First-principles data

* (0001) BiAlO3 surface (R3m): r2SCAN surface energy σ 1.14 J m-2